DFT results

SiO2 (space group Cc, monoclinic), substitutional antimony impurity at the silicon site (Sb_Si) (site 2 of 2), 1 out of 12
functional: LDA
total spin magnetic moment of the cell: 1 Bohr magnetons
max. atomic spin moment ms: 0.201 Bohr magnetons